Computed values

| Crystal | Space group | System | Theory | Result |
|---|---|---|---|---|
| Sc4Pd2NiZn(11-20) surface | No. 166 | 11.5 Å film | HSE06 hybrid DFT | density of states within about 0.2 eV of the Fermi energy 0.598 states/eV per atom |
| MgZrCu4 | F-43m | neutral Mg-on-Zr antisite, 24-atom cell, from the pure elements | GAM | defect formation energy 0.23 eV |